Calculated properties

crystal, system, method, remark, initial-state O 1s binding energy relative to the average for oxygen in the defect-free film [eV]
a-InGaZnO4 cooled at a rate of 270 × 10¹² K/s, "O atom (neighbours Ga at 1.93 Å (which has 5 O), Zn at 2.04 Å (4 O), In at 2.19 Å (6 O), In at 2.22 Å (6 O)), defect-free, quenched sample 4", r2SCAN, not checked against measurements; a learned potential made the glass, 0.43